BEEF-vdW on rev-vdW-DF2 geometries predicts that an ordered monolayer of the phosphonic acid C18H39O3P (R-PO(OH)2 → RPO3H* + H*, R = octadecyl, H* on a surface anion) on clean Cu2O(111) surface (Γ = 3.23 molecules nm⁻², 1/cell) (remark: this kind of calculation missed its lab check; such changes were mostly too negative; a non-stoichiometric surface may be more stable; includes a rearrangement of the surface) has a vacuum level shift ΔE_vac on coating, excluding band bending of -0.76 eV. BEEF-vdW on rev-vdW-DF2 geometries gives an ordered monolayer of the alkyne C12H5F17 (R-C≡CH → RCC* + ½ H2, R = 1H,1H,2H,2H-perfluorodecyl) on bare (110)-oriented molybdenum surface (Γ = 2.38 molecules nm⁻², 1/cell) (remark: this kind of calculation missed its lab check; such changes were mostly too negative) a WF shift vs. uncoated substrate of 0.13 eV. BEEF-vdW on rev-vdW-DF2 geometries predicts that an ordered monolayer of the thiol C12H23F3S (R-SH → RS* + ½ H2, R = 12,12,12-trifluorododecyl) on bare W(110) (4.04 molecules per nm², 2 per cell) (remark: this kind of calculation missed its lab check; such changes were mostly too negative) has a WF shift vs. uncoated substrate of -0.87 eV. BEEF-vdW on rev-vdW-DF2 geometries predicts that an ordered monolayer of the alkyne C10H18 (R-C≡CH → RCC* + ½ H2, R = octyl) on bare Cu(111) (4.55 molecules per nm², 1 per cell) (remark: this kind of calculation missed its lab check; such changes were mostly too negative) has a WF shift vs. uncoated substrate of -1.84 eV. optB88-vdW on rev-vdW-DF2 geometries predicts that an ordered monolayer of the thiol C10H5F17S (R-SH → RS* + ½ H2, R = 1H,1H,2H,2H-perfluorodecyl) on bare (111)-oriented gold surface (Γ = 2.75 molecules nm⁻², 1/cell) (remark: this kind of calculation missed its lab check; without the metal adatoms that real thiolates bind; such changes were mostly too negative; noisy by about 0.05 eV; without the herringbone reconstruction) has a WF shift vs. uncoated substrate of -0.22 eV. rev-vdW-DF2 predicts that an ordered monolayer of the phosphonic acid C2H7O3P (R-PO(OH)2 → RPO3H* + H*, R = ethyl, H* on a surface anion) on adsorbate-free monoclinic HfO2(001) surface (Γ = 2.53 molecules nm⁻², 2/cell) (remark: this kind of calculation missed its lab check; such changes were mostly too negative; protons moved, so the layer isn't quite the equation's product; includes a rearrangement of the surface) has a vacuum level shift ΔE_vac on coating, excluding band bending of -2.21 eV. rev-vdW-DF2 predicts that an ordered monolayer of the thiol C6H5F9S (R-SH → RS* + H*, R = 1H,1H,2H,2H-perfluorohexyl, H* on a surface anion) on bare α-Al2O3(0001) slab (Γ = 3.41 molecules nm⁻², 2/cell) (remark: this kind of calculation missed its lab check; such changes were mostly too negative) has a vacuum level shift ΔE_vac on coating, excluding band bending of 1.13 eV. r²SCAN+rVV10 on rev-vdW-DF2 geometries predicts that an ordered monolayer of the thiol C11H24OS (R-SH → RS* + ½ H2, R = 11-hydroxyundecyl) on bare Ru(0001) (4.54 molecules per nm², 2 per cell) (remark: this kind of calculation missed its lab check; such changes were mostly too negative) has a WF shift vs. uncoated substrate of -2.20 eV. BEEF-vdW on rev-vdW-DF2 geometries predicts that an ordered monolayer of the silanetriol C6H8O3Si (O-H* + R-Si(OH)3 → O-Si(OH)2R* + H2O, R = phenyl) on α-cristobalite SiO2(101) (4.9 single silanols/nm²) (Γ = 2.45 molecules nm⁻², 1/cell) (remark: this kind of calculation missed its lab check; such changes were mostly too negative; the silanes aren't cross-linked) has a vacuum level shift ΔE_vac on coating, excluding band bending of 0.23 eV. optB88-vdW on rev-vdW-DF2 geometries gives an ordered monolayer of the phosphonic acid C2H7O3P (R-PO(OH)2 → RPO3H* + H*, R = ethyl, H* on a surface anion) on adsorbate-free monoclinic ZrO2(-111) surface (Γ = 4.51 molecules nm⁻², 2/cell) (remark: this kind of calculation missed its lab check; such changes were mostly too negative; a proton has passed between the heads, so the equation gives their average form) a vacuum level shift ΔE_vac on coating, excluding band bending of -1.13 eV. rev-vdW-DF2 predicts that an ordered monolayer of the thiol C10H5F17S (R-SH → RS* + H*, R = 1H,1H,2H,2H-perfluorodecyl, H* on a surface anion) on bare anatase TiO2(101) (2.58 molecules per nm², 1 per cell) (remark: this kind of calculation missed its lab check; such changes were mostly too negative; protons moved, so the layer isn't quite the equation's product) has a vacuum level shift ΔE_vac on coating, excluding band bending of -0.63 eV. BEEF-vdW on rev-vdW-DF2 geometries gives an ordered monolayer of the amine C12H27N (R-NH2 → RNH2*, R = dodecyl) on bare (0001)-oriented cobalt surface (Γ = 4.76 molecules nm⁻², 1/cell) (remark: this kind of calculation missed its lab check; such changes were mostly too negative) a WF shift vs. uncoated substrate of -2.88 eV.